First-principles data

Calculations on BaAg2Ga [R-3m] (+1% biaxial strain in the (0001) plane) with PBEsol yield a D(E) averaged from about 0.2 eV below to about 0.2 eV above EF of 0.568 states/eV per atom, a ΔE vs. the undeformed cell of 1.870 meV atom⁻¹ and an average of the two in-plane principal stresses (tension taken as positive) of 1.135 GPa. Calculations on TiTaC2 [R-3m] (+0.8% uniaxial strain along [1-100]) with PBEsol yield a D(E) averaged from about 0.2 eV below to about 0.2 eV above EF of 0.296 states/eV per atom, a ΔE vs. the undeformed cell of 0.995 meV atom⁻¹ and a σ (uniaxial, tension positive) of 3.922 GPa. With PBE+D3(BJ), we obtain for SnPtSe4 [C2/m] (+1.2% biaxial strain in the (100) plane) a D(E) averaged from about 0.2 eV below to about 0.2 eV above EF of 0.165 states/eV per atom, a ΔE vs. the undeformed cell of 2.314 meV atom⁻¹ and an average of the two in-plane principal stresses (tension taken as positive) of 1.300 GPa. Calculations on PdAg3 [I4/mmm] (+3% uniaxial strain along [001], other dimensions held) with LDA yield a D(E) averaged from about 0.2 eV below to about 0.2 eV above EF of 0.295 states/eV per atom, a Fermi velocity averaged over the Fermi surface of 9.790 10⁵ m/s, a ΔE vs. the undeformed cell of 7.551 meV atom⁻¹ and a σ (uniaxial, tension positive) of 5.171 GPa. With revPBE, we obtain for Mg2AuAg [Fm-3m] (+3% biaxial strain in the (111) plane) a D(E) averaged from about 0.2 eV below to about 0.2 eV above EF of 0.288 states/eV per atom, a Fermi velocity averaged over the Fermi surface of 12.46 10⁵ m/s and an average of the two in-plane principal stresses (tension taken as positive) of 4.210 GPa. With r2SCAN, we obtain for TiTaSi2 [P-6m2] (+2.4% uniaxial strain along [001]) a D(E) averaged from about 0.2 eV below to about 0.2 eV above EF of 0.440 states/eV per atom, a Fermi velocity averaged over the Fermi surface of 6.339 10⁵ m/s and a σ (uniaxial, tension positive) of 1.524 GPa. Calculations on LiMg2Hg [Fm-3m] (on the lattice of LiMg2Tl) with LDA yield a D(E) averaged from about 0.2 eV below to about 0.2 eV above EF of 0.265 states/eV per atom and a Fermi velocity averaged over the Fermi surface of 10.98 10⁵ m/s. Calculations on BaSb2 [P6/mmm] with PW91 yield a D(E) averaged from about 0.2 eV below to about 0.2 eV above EF of 0.584 states/eV per atom and a Fermi velocity averaged over the Fermi surface of 4.568 10⁵ m/s. Calculations on PbSiCSn [P3m1] (at 1 GPa) with LDA (remark: doubtful) yield a D(E) averaged from about 0.2 eV below to about 0.2 eV above EF of 0.313 states/eV per atom. Calculations on TiRh [P-6m2] with LAK (remark: doubtful: it relaxed to a cell whose proportions differ from the given one's by over 8%) yield a D(E) averaged from about 0.2 eV below to about 0.2 eV above EF of 1.188 states/eV per atom and a Fermi velocity averaged over the Fermi surface of 2.726 10⁵ m/s. With PBE, we obtain for Be2Ta [Fd-3m] a D(E) averaged from about 0.2 eV below to about 0.2 eV above EF of 0.617 states/eV per atom. With LDA, we obtain for SnGe3 [P-4m2] (+2% biaxial strain in the (100) plane) a D(E) averaged from about 0.2 eV below to about 0.2 eV above EF of 0.047 states/eV per atom, a ΔE vs. the undeformed cell of 8.313 meV atom⁻¹ and an average of the two in-plane principal stresses (tension taken as positive) of 2.645 GPa. With r2SCAN, we obtain for rutile RhO2 a D(E) averaged from about 0.2 eV below to about 0.2 eV above EF of 0.589 states/eV per atom. With r2SCAN, we obtain for ZrTaNb2N4 [P-6m2] (+1.5% uniaxial strain along [0001]) a D(E) averaged from about 0.2 eV below to about 0.2 eV above EF of 0.219 states/eV per atom, a ΔE vs. the undeformed cell of 4.334 meV atom⁻¹ and a σ (uniaxial, tension positive) of 8.570 GPa. Calculations on Co5Ge2Si3 [P4/mmm] (+1% biaxial strain in the (001) plane, other dimensions held) with PBE yield a D(E) averaged from about 0.2 eV below to about 0.2 eV above EF of 0.599 states/eV per atom, a degree of spin polarisation around EF of -30.03 %, a largest local spin magnetic moment μ_spin of 0.689 Bohr magnetons, a ΔE vs. the undeformed cell of 2.646 meV atom⁻¹ and an average of the two in-plane principal stresses (tension taken as positive) of 3.651 GPa. Calculations on Pb5C4Ge [R3m] with LDA yield a D(E) averaged from about 0.2 eV below to about 0.2 eV above EF of 0.167 states/eV per atom. With PBE, we obtain for hexagonal WN [P-6m2] a D(E) averaged from about 0.2 eV below to about 0.2 eV above EF of 0.520 states/eV per atom and a Fermi velocity averaged over the Fermi surface of 6.973 10⁵ m/s. With LDA, we obtain for a 2D sheet of VWMoS6 (on the lattice of NbWMoS6) a D(E) averaged from about 0.2 eV below to about 0.2 eV above EF of 0.366 states/eV per atom. Calculations on NaSn2As2 [R-3m] (+1.5% biaxial strain in the (0001) plane) with r2SCAN yield a D(E) averaged from about 0.2 eV below to about 0.2 eV above EF of 0.323 states/eV per atom, a ΔE vs. the undeformed cell of 4.118 meV atom⁻¹ and an average of the two in-plane principal stresses (tension taken as positive) of 1.628 GPa. With LDA, we obtain for Pd3Ag3Sn2 [Pmm2] a D(E) averaged from about 0.2 eV below to about 0.2 eV above EF of 0.379 states/eV per atom. With TPSS, we obtain for Zn4VN4 [P-43m] (at 10 GPa) a D(E) averaged from about 0.2 eV below to about 0.2 eV above EF of 0.284 states/eV per atom, a degree of spin polarisation around EF of 83.70 % and a largest local spin magnetic moment μ_spin of 0.906 Bohr magnetons. Calculations on TaCrP8 [C2] with PBEsol yield a D(E) averaged from about 0.2 eV below to about 0.2 eV above EF of 0.254 states/eV per atom. With WC, we obtain for PbRuO2S [P4/mmm] a D(E) averaged from about 0.2 eV below to about 0.2 eV above EF of 0.704 states/eV per atom and a degree of spin polarisation around EF of 12.73 %. Calculations on HfZr3C4 [C2/m] (+3% biaxial strain in the (010) plane, other dimensions held) with SCAN yield a D(E) averaged from about 0.2 eV below to about 0.2 eV above EF of 0.134 states/eV per atom.